Simulation summary

r²SCAN run on CuGa2Te4 (P-42m) finished: density of states within about 0.4 eV of the Fermi level = 0.434 states/eV per atom
r2SCAN+D3(BJ) run on PdF5 (C2/c), neutral F vacancy (site 3 of 3), 36-atom cell finished: density of states within about 0.4 eV of the Fermi level = 0.801 states/eV per atom
PBEsol run on B20 NiSi (P2_13), Sn_Si defect, Sn doping level: 6.25% finished: density of states within about 0.4 eV of the Fermi level = 0.373 states/eV per atom
HSE06 run on TiNbSi (P31m), Mo substituting for Ti, 1 in 9 finished: density of states within about 0.4 eV of the Fermi level = 0.506 states/eV per atom
r²SCAN run on Al2NiSr (R-3m), Ga_Al defect, 1/16 substitution finished: density of states within about 0.4 eV of the Fermi level = 0.637 states/eV per atom
r2SCAN+SOC run on La6PtS2Se3 (P-1), C_i× defect, 36 atoms per supercell finished: density of states within about 0.4 eV of the Fermi level = 0.527 states/eV per atom
r²SCAN run on Sr2MgRh4Ge3 (C222), Bi substituting for Ge (4-fold site), 1 in 9 finished: density of states within about 0.4 eV of the Fermi level = 0.420 states/eV per atom
PBEsol run on AsLa4PSb2 (P2/m), Te_Sb defect (site 2 of 2), 1/8 substitution finished: density of states within about 0.4 eV of the Fermi level = 0.199 states/eV per atom
r²SCAN run on Ag6Sn5 (C2/c), Ag_i× defect, 44 atoms per supercell finished: density of states within about 0.4 eV of the Fermi level = 0.347 states/eV per atom
r2SCAN+SOC run on AsNb8P7 (Amm2) finished: density of states within about 0.4 eV of the Fermi level = 0.241 states/eV per atom
HSE06 run on Ti7VCN7 (R3m) finished: density of states within about 0.4 eV of the Fermi level = 0.318 states/eV per atom
HSE06 run on W2AlGe3 (Amm2) finished: density of states within about 0.4 eV of the Fermi level = 0.276 states/eV per atom
vdW-DF-C09 run on V2RhGa (I4/mmm), In substituting for Ga, 1 in 8 finished: density of states within about 0.4 eV of the Fermi level = 0.793 states/eV per atom
r²SCAN run on Ba4Br2PdPt (P2/m), Br_i× defect, 32 atoms per supercell finished: density of states within about 0.4 eV of the Fermi level = 0.500 states/eV per atom
r²SCAN run on C2Ge2Nb3Ti (P3m1) finished: density of states within about 0.4 eV of the Fermi level = 0.446 states/eV per atom
HSE06 run on Ge3Si (R-3) finished: density of states within about 0.4 eV of the Fermi level = 0.130 states/eV per atom
PBEsol run on Y3GaO (Pm-3m) finished: density of states within about 0.4 eV of the Fermi level = 0.551 states/eV per atom
HSE06 run on Al10Cu2MoW3 (P4/mmm), Pb_Al defect (next to 6 Al, 2 Cu, 1 Mo and 3 W), 1/20 substitution finished: density of states within about 0.4 eV of the Fermi level = 0.125 states/eV per atom
MS-PBEl run on AsSc5Te5 (C2/m), V_Te× defect (site 3 of 3), 33 atoms per supercell finished: density of states within about 0.4 eV of the Fermi level = 0.445 states/eV per atom
r²SCAN run on La2ScTe6Y3 (P-1), Sc_Y× defect (site 2 of 2), 36 atoms per supercell finished: density of states within about 0.4 eV of the Fermi level = 0.706 states/eV per atom
PBEsol run on MoIr2 (Pnma) finished: density of states within about 0.4 eV of the Fermi level = 0.532 states/eV per atom
optB88-vdW run on AuPt2Te3 (P-3m1) finished: density of states within about 0.4 eV of the Fermi level = 0.408 states/eV per atom
WC run on Pt7Cu (Fm-3m), Sn substituting for Cu, 25% Sn (remark: doubtful) finished: density of states within about 0.4 eV of the Fermi level = 1.095 states/eV per atom
PBEsol run on Ta4IrC2 (Cmcm), neutral Ta vacancy (4-fold site), 42-atom cell finished: density of states within about 0.4 eV of the Fermi level = 0.487 states/eV per atom
r2SCAN+SOC run on Nb9Mo7 (Pm-3m), Hf substituting for Nb (next to 7 Mo and 1 Nb), 1 in 18 finished: density of states within about 0.4 eV of the Fermi level = 0.827 states/eV per atom
r²SCAN run on Au4ScZn3 (P4/mmm), V_Zn× defect (site 2 of 3), 32 atoms per supercell finished: density of states within about 0.4 eV of the Fermi level = 0.323 states/eV per atom
r²SCAN run on AsIn2La5 (I4/mcm), As_In× defect, 32 atoms per supercell finished: density of states within about 0.4 eV of the Fermi level = 0.923 states/eV per atom
r2SCAN-L run on Ru5Sc4W (P4/mmm), Sc_W× defect, 40 atoms per supercell finished: density of states within about 0.4 eV of the Fermi level = 0.614 states/eV per atom
PBEsol run on Fe5Ga2Si (I4/mmm) finished: density of states within about 0.4 eV of the Fermi level = 0.833 states/eV per atom, spin polarisation near the Fermi level = 19.40 %, largest spin moment on one atom = 2.132 μB
PBEsol run on NiAs-type ScTe, Mn_Sc defect, 1/18 substitution finished: density of states within about 0.4 eV of the Fermi level = 0.766 states/eV per atom, spin polarisation near the Fermi level = -5.67 %, largest spin moment on one atom = 3.904 μB
PBEsol run on Si4Ta3Zr2 (P2_1/c) finished: density of states within about 0.4 eV of the Fermi level = 0.359 states/eV per atom
HSE03 run on CoCu3Zr4 (Pmm2) finished: density of states within about 0.4 eV of the Fermi level = 0.811 states/eV per atom